First-principles data

We ran r²SCAN on scheelite-type scandium vanadate(001) surface (film thickness 10.5 Å) and found that its γ_surf is 0.70 J/m2. When Hg2SnCdSe4(110) surface (Pmn21) (film thickness 11.4 Å) is calculated with r²SCAN, the γ_surf is 0.09 J/m2. We ran vdW-DF-cx on NiRu4(001) surface (Immm) (film thickness 19.6 Å) (remark: doubtful: it includes the strain energy of another functional's geometry) and found that its γ_surf is 3.34 J/m2. When L21 Co2TiSi(110) surface (film thickness 4.0 Å) is calculated with PET-OMat-S (machine-learned potential), the γ_surf is 1.77 J/m2.